Calculated properties

Compound, Symmetry, Case, Functional, Remark, Pair interaction energy (negative = attractive) [eV]
triclinic AuMg₇C₁₂, No. 1, intermediate pair, r²SCAN, -, -0.619
monoclinic AuSi₇C₈, No. 8, closely spaced dopants, HSE06, doubtful: it includes the strain energy of another functional's geometry, -0.812
Ti6RuSi11, P1, close pair, PET-MAD-S 1.6 (machine-learned potential), -, -0.230
Ga19Pb2N9P12, Cm, middle pair, HSE06, doubtful: it includes the strain energy of another functional's geometry, -0.287